1. amorphous InGaZnO4 of low density (5.53 g/cm³), O atom (bonded to 3 In and 1 Ga; 3.31 Å from the defect) at an O vacancy holding one H (charge -1; as H on metal; the missing O was bonded to 3 In and 1 Ga; nearest metals Ga at 1.9 Å, In at 2.6 Å, In at 2.7 Å, In at 3.1 Å and Ga at 3.2 Å): LAK on r2SCAN geometries (remark: such values missed their lab check; a learned potential made the glass; metals trap two of the electrons, and in HSE06 such forms are almost never as stable as charge +1; includes a lasting rearrangement of the glass) ¹⁷O quadrupolar coupling constant C_Q -1.98 MHz